Calculated properties

We ran GGA-PBEsol on a neutral vacant Ta site (next to 2 Au and 12 Ta) in Ta-Au compound Ta3Au2 [I4/mmm, no. 139] (supercell size: 25 atoms) and found that its DOS within ~0.4 eV of EF is 0.614 states/eV per atom.
When La2NiCuGe4 [C2] is calculated with GAM, the DOS within ~0.4 eV of EF is 0.418 states/eV per atom.